At the ωB97X-D3(BJ) level, the reactant complex of the gas-phase ligand exchange Ir(CH2CHCH2)(CO)3 + Zn(C2H5)2 → Ir(C2H5)(CO)3 + Zn(CH2CHCH2)(C2H5) (singlet) shows an entropy at 298 K and 1 bar relative to the separated reactants of -194.1 J/(mol K) and a total Hirshfeld charge on the first reactant's atoms of 0.18 e.